First-principles data

crystal, symmetry, case, theory, ionisation energy [eV]
LiZnSb, "P6_3mc, #186", "(11-20)-oriented surface, d_slab = 4.3 Å", GGA-PBEsol, 4.29